Simulation summary

When MgZnO2 (Pmc2₁) containing 6.6×10²⁰ cm⁻³ Si dopants on Zn sites (Si occupancy of 3.12% of the Zn sites) (chemically ordered alloy, periodic neutral impurities, r2SCAN lattice of the undoped host, spin-orbit coupling neglected) is calculated with r²SCAN (remark: the same calculation in HSE06 missed its lab check), the Fermi level above the valence band edge is 3.657 eV, the rise of the absorption edge is 1.012 eV, the optical effective mass of the electrons is 0.508 m_e and the unscreened plasma energy is 1.90 eV.
When substitutional Zn adjacent to Co at an interstitial site in diamond cubic Si (space group Fd-3m, cubic) (charge 0, spin 1/2, about Cs symmetry, nucleus: Si with 4 Si at 2.36 to 2.39 Å and 1 Co at 2.84 Å, 2.84 Å from the atom with the most spin) is calculated with r2SCAN on HSE06 geometries (remark: the ground state is unsure; may be spin-contaminated), the net spin on the atom (in its Voronoi cell) is -0.002 electrons.